The (101) surface of Cu2BeSiTe4 [I-42m] (ending in half a plane of Be over Te, from the bulk band edges) was studied in r2SCAN+rVV10, where its electron affinity (EA) equals 4.47 eV.
The (110) surface plane of Mg2TiO4 (magnesium orthotitanate) [#91] (terminated by half a plane of Mg, with MgTiO3 beneath, from the bulk band edges) was studied in r2SCAN, where its electron affinity (EA) equals 2.60 eV.
Within HSE06, the (100) surface plane of ZnBe2S3 [#43] (S-terminated, with ZnBe2S beneath, from the bulk band edges) is found to have an electron affinity (EA) of 2.82 eV.
Within r2SCAN+rVV10, the (011) surface plane of BaLaAuTe2S [#63] (Au-terminated, with Te beneath, from the bulk band edges) is found to have an electron affinity (EA) of 4.13 eV.
Within r2SCAN, the (001) surface plane of tetragonal cadmium diphosphide (Cd-terminated, with P beneath, from the bulk band edges) is found to have an electron affinity (EA) of 3.14 eV.
The (100) surface of PF5 [I4/m] (ending in half a plane of F over F, from the bulk band edges) was studied in HSE06, where its electron affinity (EA) equals 2.83 eV.
Within HSE06, the (211) surface plane of cubic hafnia [#225] (terminated by O (out of HfO2), with HfO (out of HfO2) and HfO2 beneath, from the bulk band edges) is found to have an electron affinity (EA) of 2.94 eV. In experiments on HfO2 (phase not stated), the electron affinity is 2.5 eV.
The (011) surface plane of Na3BeAlSi2O8 [#18] (terminated by 2 O, with Be beneath, from the bulk band edges) was studied in r2SCAN, where its electron affinity (EA) equals 1.85 eV.
Within r2SCAN, the (010) surface of BaSb2B4O12 [C2/c] (ending in 2 O over Ba (out of BaB2), 2 B (out of BaB2), 2 O and 2 O, from the bulk band edges) is found to have an electron affinity (EA) of 4.09 eV.
The (100) surface plane of MgCuP [#62] (Mg-terminated, with Cu beneath, from the bulk band edges) was studied in r2SCAN, where its electron affinity (EA) equals 2.46 eV.
The (100) surface plane of MnHP2O7 (manganese(III) hydrogen pyrophosphate) [#14] (Mn-terminated, with half a plane of O, half a plane of O and PO beneath, from the bulk band edges) was studied in r2SCAN+U, where its electron affinity (EA) equals 5.62 eV.
Within r2SCAN+rVV10, the (10-1) surface plane of Cs(C2HO4)(C2H2O4)·2H2O [#2] (terminated by half a plane of H, with O, half a plane of H and Cs beneath, from the bulk band edges) is found to have an electron affinity (EA) of 2.21 eV.
Within r2SCAN, the (100) surface of celestine (SrSO4) [Pnma] (ending in O over S, 2 O and Sr, from the bulk band edges) is found to have an electron affinity (EA) of 2.40 eV.
The (010) surface of ZnP4O11 [P-1] (ending in half a plane of O over O, half a plane of O and P2O2, from the bulk band edges) was studied in r2SCAN, where its electron affinity (EA) equals 4.31 eV.
The (11-20) surface plane of Ba12Cl5F19 [#189] (terminated by 2 F, with 2 Cl beneath, from the bulk band edges) was studied in HSE06, where its electron affinity (EA) equals 0.61 eV.
Within r2SCAN, the (001) surface plane of B4C (boron carbide) [#8] (terminated by 2 B, with 2 B, 2 B and B beneath, from the bulk band edges) is found to have an electron affinity (EA) of 3.19 eV.
Within r2SCAN+rVV10, the (100) surface plane of CuAu-ordered GaSb0.5As0.5 [#115] (GaAs-terminated, with GaSb beneath, from the bulk band edges) is found to have an electron affinity (EA) of 4.44 eV.
Within HSE06, the (001) surface plane of ordered Hf0.75Ti0.25O2 [#121] (terminated by 2 O, with 2 Hf beneath, from the bulk band edges) is found to have an electron affinity (EA) of 3.69 eV.
Within r2SCAN+rVV10, the (100) surface plane of ordered MgTe0.75S0.25 [#31] (Mg-terminated, with 2 Te beneath, from the bulk band edges) is found to have an electron affinity (EA) of 3.22 eV.
The (001) surface plane of CaLa2Se4 [#122] (terminated by half a plane of La, with 2 Se beneath, from the bulk band edges) was studied in HSE06, where its electron affinity (EA) equals 2.44 eV.
Within r2SCAN, the (10-10) surface plane of ordered Mg0.5Hg0.5S [#156] (MgS-terminated, with HgS beneath, from the bulk band edges) is found to have an electron affinity (EA) of 4.70 eV.
The (11-20) surface plane of La3CuSiS7 [#173] (terminated by half a plane of Cu2Si2S2, with 2 S beneath, from the bulk band edges) was studied in HSE06, where its electron affinity (EA) equals 3.29 eV.
Within HSE06, the (011) surface plane of CuAuF5 [#2] (F-terminated, with F and CuAuF beneath, from the bulk band edges) is found to have an electron affinity (EA) of 6.21 eV.
The (110) surface plane of ordered InAs0.25P0.75 [#215] (In2P2-terminated, with In2AsP beneath, from the bulk band edges) was studied in HSE06, where its electron affinity (EA) equals 4.34 eV.
Within r2SCAN+rVV10, the (001) surface of VO3 [C2/m] (ending in half a plane of O over half a plane of O and 2 O, from the bulk band edges) is found to have an electron affinity (EA) of 7.09 eV.
The (21-34) surface of Tm6ReO12 [R-3] (ending in O (out of Tm6ReO12) over Tm6ReO11 (out of Tm6ReO12) and Tm6ReO12, from the bulk band edges) was studied in HSE06 (remark: 4f levels left out), where its electron affinity (EA) equals 3.42 eV.
The (10-10) surface plane of BaPtO3 (barium platinate) [#186] (Ba-terminated, with O beneath, from the bulk band edges) was studied in r2SCAN, where its electron affinity (EA) equals 1.33 eV.
Within r2SCAN, the (101) surface plane of Zr2Ni2GaBi [#122] (terminated by half a plane of Ni, with ZrBi, Ni and ZrGa beneath, from the bulk band edges) is found to have an electron affinity (EA) of 3.67 eV.
Within r2SCAN+U, the (001) surface plane of CaV2O4 [#20] (CaO-terminated, with O beneath, from the bulk band edges) is found to have an electron affinity (EA) of 1.43 eV.
Within r2SCAN, the (102) surface plane of ordered Cd0.5Zn0.5S [#122] (S-terminated, with Cd2Zn2S2 beneath, from the bulk band edges) is found to have an electron affinity (EA) of 4.32 eV.
Within HSE06, the (001) surface plane of Na2CrO4·4H2O [#14] (terminated by half a plane of Na, with H, O, O, H, NaOH, O2H2, OH, H, H, 2 O, Cr, Cr, 2 O, H, H, OH, O2H2, NaOH, H, O, O, H, 2 Na and H beneath, from the bulk band edges) is found to have an electron affinity (EA) of 2.62 eV.
Within r2SCAN, the (100) surface plane of Cs2Ca3(SO4)4 [#14] (O-terminated, with SO2 beneath, from the bulk band edges) is found to have an electron affinity (EA) of 1.49 eV.